Computed values

GeO2 (I-42d) by DD-r2SCANH with spin-orbit coupling -> energy by which the lowest direct gap exceeds the band gap with the DD-r2SCANH functional 0.25 eV